Computed values

interstitial oxygen near the interface between amorphous ZrO2 and the underlying amorphous Al2O3, 5.5 Å from interface 1 in a-Al2O3, coordinated by 2 Al and 1 O in the 0 charge state and by 4 Al in the -2 charge state
functional: TASK
remark: one site in one model; shallow levels aren't counted; includes a wider rearrangement of the stack
stable charge with the Fermi level at the VBM of amorphous ZrO2: 0.00 e
stable charge with the Fermi level at the CBM of amorphous ZrO2: -2 e

V_O–2H complex near the interface of a-ZrO2 on a-SiO2, at a depth of 1.2 Å in amorphous ZrO2 from interface 1
functional: HSE06
remark: one site in one model; shallow levels aren't counted; the passivant doesn't stay bonded at the defect; the defect moves or rebonds away from this site; a nearby site is lower; a lower state of another sort isn't counted
stable charge with the Fermi level at the VBM of amorphous ZrO2: 4 e
stable charge with the Fermi level at the CBM of amorphous ZrO2: 0.00 e